- triclinic AgReO₄ (silver perrhenate) (P1̄, #2): DFT (r2SCAN) density 5.55 g/cm³, cohesive energy 5.02 eV/atom; vs expt.: AgReO4 (I41/a): density 7.05 g/cm³ (298 K)
- monoclinic Ba₅Zr₅Ge₂S₁₉ (P2₁/m, #11): r2SCAN+rVV10 density 4.17 g/cm³, energy above competing phases 28 meV/atom, cohesive energy 5.27 eV/atom
- trigonal YAgZnAsP (P3m1, #156): DFT (r2SCAN) density 6.06 g/cm³, cohesive energy 3.74 eV/atom
- monoclinic Na₂ZnSiTe₄ (C2, #5): r2SCAN+rVV10 density 4.40 g/cm³, cohesive energy 2.94 eV/atom
- cubic WGa₄ (Im3̄m, #229): DFT (r2SCAN) density 7.70 g/cm³, cohesive energy 3.96 eV/atom, states at Fermi level 0.045 per eV per atom
- orthorhombic LiNiSi₂ (Cmcm, #63): DFT (PBE) density 3.87 g/cm³, energy above competing phases -49 meV/atom, cohesive energy 4.28 eV/atom, states at Fermi level 0.22 per eV per atom
- monoclinic PbPtF₈ (C2, #5): DFT (r2SCAN) density 6.89 g/cm³, energy above competing phases 26 meV/atom, cohesive energy 3.28 eV/atom
- orthorhombic LiHg₂Zn (Cmcm, #63): DFT (r2SCAN) density 10.76 g/cm³, energy above competing phases 43 meV/atom, cohesive energy 1.16 eV/atom, states at Fermi level 0.26 per eV per atom
- Ti4SnC3 (P3m1): DFT (r2SCAN) density 5.75 g/cm³, energy above competing phases 12 meV/atom, cohesive energy 6.51 eV/atom, states at Fermi level 0.22 per eV per atom
- hexagonal SrNb₂WSe₆ (P6̄, #174): r2SCAN+rVV10 density 6.43 g/cm³, energy above competing phases 9 meV/atom, cohesive energy 5.18 eV/atom
- orthorhombic IBr (iodine bromide) (Cmcm, #63): r2SCAN+rVV10 density 4.71 g/cm³, energy above competing phases -30 meV/atom, cohesive energy 1.54 eV/atom; vs expt.: IBr (Cmc21): density 4.41 g/cm³ (298 K)
- Lu4O5S (P-3m1): rev-vdW-DF2 density 9.59 g/cm³, energy above competing phases 44 meV/atom